Simulation summary

PbZnSe2 in R3m by PBE+D3(BJ) -> atomic volume 28.1 Å3/atom